NpRh2Sn (Fm-3m): theory against experiment

Band gap: experiment: 0 eV (a metal, no gap) | calculated: DFT-r2SCAN 0.00 eV